At the DFT-r2SCAN level, Ta2Ru3Al in P4/mmm shows a net spin moment (with spin-orbit coupling) of 0.37 μB per formula unit. According to r²SCAN+rVV10 shifted to the HSE06 gap, BaCaMgCl6 in No. 163 has a refractive index at long wavelengths of 1.66, an electronic permittivity of 2.76, a refractive index at 589 nm of 1.68, a birefringence at long wavelengths of 0.009, a birefringence at 589 nm of 0.010 and a Abbe number of 47. According to DFT-r2SCAN, Sr3MgPt3 in Cmcm has a mean Bader basin volume (Sr) of 20.2 Å³, a mean Bader basin volume (Mg) of 9.7 Å³ and a mean Bader basin volume (Pt) of 35.8 Å³. According to r²SCAN+U+rVV10, Rb2MoBrCl6 in No. 1 has an electron density of states mass of 9.2 m_e, an effective density of conduction states at 300 K of 7e+20 per cm³, a distance to the next conduction band of its spin of 0.46 eV, a distance to the conduction bottom of the other spin of 1.70 eV, a hole mass of 7.5 m_e and a hole density of states mass of 5.8 m_e. At the DFT-r2SCAN level, TiNbAl2 in No. 119 shows a mean Bader charge (Ti) of 0.99 e, a mean Bader charge (Nb) of -0.56 e and a mean Bader charge (Al) of -0.22 e. According to DFT-r2SCAN, CeIrGaH in No. 129 has a formation energy of -0.7 eV per atom. At the DFT-r2SCAN level, YAlCO in No. 186 shows a distance to the next valence band of 0.00 eV. At the DFT-r2SCAN level, K2SrCu3F12 in R-3m shows an electrons per atom (filled shells, K 3p) of 6.0, a band centre from the Fermi level (filled shells, K 3p) of -11.53 eV, an electrons per atom (filled shells, Cu 3d) of 8.8, a band centre from the Fermi level (filled shells, Cu 3d) of -3.84 eV, an electrons per atom (filled shells, F 2p) of 5.7 and a band centre from the Fermi level (filled shells, F 2p) of -3.60 eV. According to r²SCAN+SOC, ZrMn4Ni15 in No. 123 has a spin magnetisation of 1.11 T. According to DFT-r2SCAN, EuCoGe3 in I4mm has a mean Bader charge (Eu) of 1.35 e, a mean Bader charge (Co) of -0.44 e and a mean Bader charge (Ge) of -0.30 e. According to r²SCAN+rVV10, La3BiTe3 in No. 148 has a shear modulus of 21.2 GPa, a Young's modulus of 54.7 GPa, a Poisson ratio of 0.29, a density of 6.54 g/cm³, a hydrostatic bulk modulus of 43.7 GPa and a universal anisotropy index of 0.10. According to r²SCAN+U, NASICON-type Na3Fe2(PO4)3 in No. 15 has a nearest neighbours (P–O) of 1.53 Å, a nearest neighbours (Fe–O) of 1.91 Å and a nearest neighbours (Na–O) of 2.37 Å. According to r²SCAN+U, Sr2InPuO6 in No. 14 has a theoretical band gap of 1.8 eV. At the r²SCAN+U level, LiFe(HPO3)2 in I-42d shows a magnetic moment of 0.0 μB per atom. According to DFT-r2SCAN, Mg3Ag4Ga4 in No. 12 has a states at the Fermi level per eV per atom of its element (Ag 4d) of 0.061, a states at the Fermi level per eV per atom of its element (Ga 4s) of 0.071 and a states at the Fermi level per eV per atom of its element (Ga 4p) of 0.50. According to DFT-r2SCAN, Sc2(TeO3)3 in P63/m has a distance to the next valence band of 0.00 eV. According to r²SCAN+rVV10 shifted to the HSE06 gap, Ca(O2)Cl2 in No. 12 has an onset of direct absorption at 1 per μm of 5.09 eV, a theoretical onset above band gap of 0.04 eV, an onset of direct absorption at 10 per μm of 8.60 eV, a direct absorption at 589 nm of 0.00 per μm and an efficiency of an ideal solar cell 0.5 μm thick by direct absorption of 0.0 %. According to r²SCAN+rVV10, Ba5SrS6 in C2/m has a hole mass (at 14° from a) of 0.88 m_e, a hole mass (along b) of 0.91 m_e and a hole mass (at 14° from the normal to the ab plane) of 0.92 m_e. According to DFT-r2SCAN, BaZr2F11 in Ibam has a quadrupole coupling size (Zr) of 43.0 MHz and a highest NQR line (Zr) of 12.1 MHz. At the DFT-r2SCAN level, the 193Ir Mössbauer spectrum of NiIrO4 in P2/c shows an isomer shift against Ir metal (Ir) of 0.45 mm/s. At the r²SCAN+rVV10 level, GaNb4Te4Se4 in No. 216 shows an electron effective mass of 1.40 electron masses. According to DFT-r2SCAN, LiCd2GaO4 in I-4 has an electron mass (in the ab plane) of 0.28 m_e and an electron mass (along c) of 0.29 m_e. At the DFT-r2SCAN level, K2Mo3As4O20 in No. 15 shows a mean Bader basin volume (K) of 20.3 Å³, a mean Bader basin volume (Mo) of 9.2 Å³, a mean Bader basin volume (As) of 7.7 Å³ and a mean Bader basin volume (O) of 16.3 Å³. According to DFT-r2SCAN, Sn2AsS in No. 166 has a field gradient Vzz (S) of -1.37 ×10²¹ V/m², a field gradient's asymmetry (S) of 0.00, a quadrupole coupling size (S) of 2.29 MHz and a highest NQR line (S) of 1.15 MHz.